Simulation summary

crystal; case; functional; remark; result
amorphous SiO2 with 4.1 OH per nm²; reaction OH* + APTES → C9H22NO3Si* + H2O (APTES = (3-aminopropyl)triethoxysilane), 1.45 nm² cell; r²SCAN+rVV10; "one patch of a glass that a learned potential made; the slab has a lower form"; "Bader atomic charge of the Si atom taking part in the reaction, at the transition state 3.30 e; Bader atomic charge of the O atom taking part in the reaction, at the transition state -1.30 e; Bader atomic charge of the N atom taking part in the reaction, at the transition state -1.49 e; Bader atomic charge of the H atom taking part in the reaction, at the transition state 0.57 e"
amorphous Si3N4 with surface densities of 4.3 NH2 and 4.3 NH per nm²; "reaction [C6H4N3]* + MoO2Cl2 → Cl* + [C6H4N3]MoO2Cl at a full inhibitor layer of benzotriazole (bound by benzotriazole + NH2* → C6H4N3* + NH3; 3.4 per nm²), 1.16 nm² cell"; r²SCAN+rVV10; "an unconfirmed saddle; one patch of a glass that a learned potential made; the slab has a lower form"; "Bader atomic charge of the Si atom taking part in the reaction, at the transition state 3.07 e; Bader atomic charge of the N atom taking part in the reaction, at the transition state -0.13 e; Bader atomic charge of the Mo atom taking part in the reaction, at the transition state 2.53 e; Bader atomic charge of the Cl atom taking part in the reaction, at the transition state -0.72 e"
bilayer-stepped 4H-SiC(000-1), otherwise H-saturated; "reaction NH2* → NH* + H* (decomposition of an adsorbed fragment; the group's H moves to a surface Si atom that is two bonds from its site) at two neighbouring atoms of a step's edge (Si-NH2 and bare Si), 2.62 nm² cell"; r²SCAN+rVV10; -; "Bader atomic charge Q(Si) of the reacting atom in the transition-state structure 2.65 e; Bader atomic charge Q(N) of the reacting atom in the transition-state structure -1.36 e; Bader atomic charge Q(H) of the reacting atom in the transition-state structure -0.35 e"
bare C54-TiSi2(001); reaction MoO2Br2 → MoO2* + Br* + Br* (in which further bonds part too), 1.57 nm² cell; r²SCAN+rVV10; "its electronic state is in doubt; other bonds change too; the slab has a lower form"; "Bader atomic charge of the Si atom taking part in the reaction, at the transition state -0.37 e; Bader atomic charge of the Mo atom taking part in the reaction, at the transition state 1.17 e; Bader atomic charge of the Br atom taking part in the reaction, at the transition state -0.59 e"
bare Ru(0001); reaction SiMe3Cl → SiC2H6* + CH3* + Cl* (SiMe3Cl = chlorotrimethylsilane), 1.01 nm² cell; r²SCAN+rVV10; -; "Bader atomic charge of the Si atom taking part in the reaction, at the transition state 2.69 e; Bader atomic charge of the Cl atom taking part in the reaction, at the transition state -0.64 e"